ordered PbSi$_{0.5}$Ge$_{1.5}$ in P3m1, No. 156 by DFT-LDA -> ΔH$_f$ 0.30 eV atom⁻¹